Compound  Symmetry  Case  Functional  Remark  Result
HfTiGeSi₃  C2  +1% uniaxial strain along [100]  DFT-r2SCAN  -  computed band gap 0.0 eV
Na₂SnTeO₆  R3̄  -  DFT-PBE  -  computed band gap 1.2 eV
HfPtS₄  P2/m  -  DFT-HSE06  -  computed smallest direct gap 1.838 eV
Ba₂YBiO₆  P4/mmm  P4/mmm order with 33% unlike pairs  DFT (LDA)  doubtful: it includes the strain energy of another functional's geometry  energy relative to the Fm-3m order 100.6 meV/atom